DFT results

L12 titanium trialuminide in #221, Au_Al, sublattice concentration 1/24
functional: optB88-vdW
density of electronic states g(E) within roughly 0.4 eV on either side of the Fermi level: 0.508 states/eV per atom

BaSi2 in P6/mmm, Cu substituting for Si, 1 in 24
functional: r²SCAN
remark: doubtful: the cells may differ in a second way, such as a distortion that only some of them made, so their differences needn't come from the stated change
ΔE_sub: -0.99 eV

Ta3V3Si2 in #155
functional: PBEsol+DMFT
theoretical VBM–CBM gap: 0.00 eV

ordered In0.75Al0.25Sb0.375P0.375As0.25 in #8
functional: LDA
theoretical VBM–CBM gap: 0.00 eV

Zr3NbN3 in Cmcm
functional: PET-OMat-S (machine-learned potential)
remark: without LO-TO splitting
maximum zone-center phonon frequency (no LO-TO splitting): 555 1/cm

Sr3SSe2 in #164, (11-20) facet, 10.8 Å thick
functional: HSE
VBM depth below vacuum: 4.56 eV

ordered Cd0.5Zn0.5Te in #8, Hg_Cd (site 3 of 4), with 25% mercury
functional: HSE
theoretical largest gap near E_F: 1.460 eV
theoretical electronic gap between occupied and empty levels: 1.460 eV

In3P2As in #186
functional: PET-OMat-S (machine-learned potential)
incompressibility: 53 GPa